Calculated properties

ruthenium substituted on a Ti site at the CSL interface between C54-type TiSi₂(001) and bilayer graphene, substituting on the most open Ti site, one solute atom per 0.59 nm², matched at 1:4 surface cells, rotated by 0.1°, graphene strained by -2.8% and -3.4%, with a the shortest axis and c the longest
functional: r2SCAN+rVV10
remark: not checked against measurements; an idealized interface, with no sites tried inside the graphene
segregation energy from substitutional solution in the TiSi₂ bulk (negative when the solute is bound): -0.29 eV

Ta_Si substitutional defect at the (131) twin boundary in C54-type TiSi₂, on the Si site 1.4 Å from the boundary plane, 1 solute atom per 0.73 nm², a < b < c setting
functional: r²SCAN
remark: not checked against measurements
segregation energy from substitutional solution in the TiSi₂ bulk (negative when the solute is bound): -0.42 eV

Cl substituting for Ti at the coincidence interface of C54 TiSi2(001) with N-terminated TiN(111), one solute atom per 1.38 nm², matched at 7:19 surface cells, rotated by 4.2°, TiN strained by -3.1% and -3.6%, with a the shortest axis and c the longest
functional: r²SCAN
remark: not checked against measurements; an idealized interface, with no sites tried inside the TiN; the solute relaxes over 1 Å off that site
E_seg at the most stable segregation site, relative to a substitutional site in bulk TiSi₂ (negative if bound): -2.66 eV

Mo substituting for Ti at the coherent interface of C54 TiSi2(001) with O-terminated α-quartz SiO2(0001), one solute atom per 0.59 nm², matched at 1:1 surface cells, rotated by 0.1°, SiO2 strained by -2.9% and -3.4%, with a the shortest axis and c the longest
functional: RPBE
remark: not checked against measurements; an idealized interface, with no sites tried inside the SiO2
E_seg at the most stable segregation site, relative to a substitutional site in bulk TiSi₂ (negative if bound): 0.11 eV